First-principles data

Task: estimate the PBEsol on HSE06 geometries result for C at the B position neighboring C at the B position in cubic BN (charge -1, spin 1/2, about C1 symmetry, nucleus: B with 4 N at 1.49 to 1.59 Å, 2.81 Å from the atom with the most spin) (remark: this charge is never the stable one).
Answer: isotropic component of the boron-11 hyperfine interaction -6.26 MHz, A_dip(¹¹B) (A∥ = A_iso + 2A_dip) 1.30 MHz, boron-11 quadrupole coupling constant (QCC) -0.76 MHz and N↑ − N↓ in the atom's Voronoi cell 0.007 electrons